mBEEF run on trigonal Y₂AlGaW₂O₁₂ (space group #147), same cell size and shape as Sc₂AlGaW₂O₁₂ finished: calculated bandgap energy = 3.51 eV
PBEsol+DMFT run on L21 ScNi₂In finished: calculated bandgap energy = 0.00 eV
r²SCAN+rVV10 run on orthorhombic Ba₂SrS₃ (space group #71) finished: calculated bandgap energy = 2.57 eV
DFT (PBEsol) run on MgYPdGa (space group F-43m) finished: calculated bandgap energy = 0.00 eV
MN12-SX run on orthorhombic Al₃PAs₂ (space group #44), P = 8 GPa finished: calculated bandgap energy = 2.10 eV
DFT-LDA run on tetragonal AgMg₂GaO₄ (space group #121), +1.12% [001]/[100] shear strain finished: calculated bandgap energy = 0.84 eV
AM05 run on zinc-blende ZnSe (space group F-43m), -3% uniaxial strain along [001] finished: calculated bandgap energy = 1.21 eV [experimental value: unstrained ZnSe (cubic, F-43m): band gap = 2.67 eV (300 K)]
GW (G₀W₀@r²SCAN) run on monoclinic Sc₃Ga₂N₅ (space group #12), same cell size and shape as Sc₃In₂N₅ finished: calculated bandgap energy = 2.18 eV
HSE06 hybrid DFT run on Cu3C (space group R-3c), on the lattice of Ni3C finished: calculated bandgap energy = 0.00 eV
HSE06 hybrid DFT run on triclinic AlInGa₂S₄Se₂ (space group #1), +2.4% uniaxial strain parallel to [010] finished: calculated bandgap energy = 1.65 eV
DFT-LDA run on trigonal Sr₃Al₂MoO₉ (space group #164) finished: calculated bandgap energy = 1.38 eV
mTASK run on tetragonal Cu₂CrS₄ (space group #111), +2% biaxial strain parallel to (001), zero out-of-plane strain finished: calculated bandgap energy = 0.43 eV
HSE03 run on orthorhombic P₄Se₃O₄ (space group #38) (remark: doubtful: it relaxed to a cell whose proportions differ from the given one's by over 8%) finished: calculated bandgap energy = 0.00 eV
HSE06 hybrid DFT run on trigonal Ga₂GeSb₂Te₇ (space group #164) finished: calculated bandgap energy = 0.00 eV
r2SCAN meta-GGA run on rhombohedral Cu₄SiP (space group #166) finished: calculated bandgap energy = 0.00 eV
DFT (PBEsol) run on Zr8Se3S (space group Imm2) finished: calculated bandgap energy = 0.00 eV
N12 run on orthorhombic Hf₂ZrN (space group #71) finished: calculated bandgap energy = 0.00 eV
HSE06 hybrid DFT run on Sr2Y2LiAgSe6 (space group Amm2) finished: calculated bandgap energy = 2.29 eV
HSE12s run on tetragonal SnSi₇ (space group #115), +1% biaxial strain parallel to (001), zero out-of-plane strain finished: calculated bandgap energy = 0.79 eV
HSE06 hybrid DFT run on HfZrAg2Cu2Al2 (space group P-4m2) finished: calculated bandgap energy = 0.00 eV
r2SCAN meta-GGA run on CrCo2 (space group Fmmm) finished: calculated bandgap energy = 0.00 eV
r²SCAN0 run on ScAgTe2 (space group R3m) finished: calculated bandgap energy = 1.73 eV
DD-RSH-CAM run on LiCdPS4 (space group I-4) finished: calculated bandgap energy = 4.83 eV
HSE06 hybrid DFT run on ZrTi2Ru (space group P4/mmm) finished: calculated bandgap energy = 0.00 eV